Calculations on SnTi2O6 (C2, #5) ((001) biaxial strain, ε = +1%) with B3LYP+D3(BJ)-ATM yield a calculated band gap of 5.56 eV.
Calculations on TiSiC2 (P3m1, #156) ((0001) biaxial strain, ε = +1.5%) with RPBE (remark: doubtful) yield a mean electron effective mass of 0.26 electron masses.
When NiP2 (C2/c) is measured, the optical gap is 0.73 eV (300 K, direct). Calculations on monoclinic NiP2 with HSE06 hybrid DFT (remark: doubtful) yield a calculated band gap of 1.46 eV.
With DFT (PBEsol), we obtain for SnP (I4mm, #107) ((001) biaxial strain, ε = -1%) a density of states within about 0.2 eV of the Fermi level of 0.250 states/eV per atom and a mean Fermi velocity of 13.38 10⁵ m/s.
As measured, unstrained HfO2 (phase not stated) has a smallest direct gap of 5.9 eV. Calculations on rutile HfO2 (+3.6% uniaxial deformation along [100], cell otherwise fixed) with HSEsol yield a calculated smallest direct gap of 5.384 eV.
With rev-vdW-DF2, we obtain for TiV2 (Fd-3m, #227) (+1.5% uniaxial strain parallel to [111]) a density of states within about 0.2 eV of the Fermi level of 2.633 states/eV per atom.
Calculations on Ag3Cu3Sn2 (Pm, #6) with SCAN (remark: doubtful: it includes the strain energy of another functional's geometry) yield a formation energy of 0.09 eV per atom.
With DFT (PBEsol), we obtain for β-Si3N4 (P63/m) (+0.75% biaxial strain in the (11-20) plane) a hole mass (harmonic mean over directions) of 1.002 m_e, an energy relative to the unstrained cell of 1.649 meV/atom and a mean in-plane stress, positive in tension of 3.471 GPa.